First-principles data

With rev-vdW-DF2, we obtain for HfH(cyclo[CCHCHCHCH])Cp(NH) adsorbed on Hf/N-terminated HfN(100) a shortest bond from adsorbate Hf to surface N of 2.40 Å, a shortest bond from adsorbate Hf to surface Hf of 3.20 Å, a shortest bond from adsorbate C to surface Hf of 2.34 Å, a shortest bond from adsorbate H to surface Hf of 1.93 Å, a shortest bond from adsorbate N to surface Hf of 2.04 Å and a longest Hf-C bond length within the adsorbate of 2.53 Å.